First-principles data

formula	space group	method	result
TiFeAl2 intermetallic	I4/mmm	DFT-r2SCAN	density 4.61 g cm⁻³; E_hull (compound itself excluded from the hull) 158 meV atom⁻¹; energy of cohesion 4.36 eV/atom; total density of states (TDOS) at EF 0.54 per eV per atom
BeMnO2	P3121	r2SCAN+U	total magnetic moment per atom 0.0 μB per atom
copper iron aluminum oxide (Cu4FeAl3O8)	P2/m	r2SCAN+U	E_form -2.1 eV/atom
MgSO3·5H2O	P1	r2SCAN+rVV10	modulus of rigidity 13 GPa; Young's modulus E 35 GPa
Fe5Co3	P4/mbm	DFT-r2SCAN	computed VBM–CBM gap 0.0 eV
scandium titanium oxide (Sc2Ti2O7)	Amm2	DFT-r2SCAN	volume 12 Å³ per atom
LaCu2MnFeTc3O12	P1	r2SCAN+U+rVV10	E_form -1.9 eV/atom
Zr2O4(CO2)	P-1	r2SCAN+rVV10	E_form -3.0 eV/atom
Fe5OsAl2 intermetallic	P42/mcm	DFT-r2SCAN	largest atomic magnetic moment 2.77 μ_B; μ0M 1.52 T; absolute value of the spin polarization at EF 48 %; E(lowest non-FM order) − E(FM) 68.1 meV per magnetic atom
TeO3	C2/c	DFT-r2SCAN	total magnetic moment per atom 0.0 μB per atom
titanium gallium nitride (Ti4GaN2)	Cmcm	DFT-r2SCAN	density 5.56 g cm⁻³; E_hull (compound itself excluded from the hull) 31 meV atom⁻¹; energy of cohesion 5.83 eV/atom; total density of states (TDOS) at EF 0.43 per eV per atom
barium lanthanum manganese oxide (BaLa2MnO6)	P21	r2SCAN+U	volume 15 Å³ per atom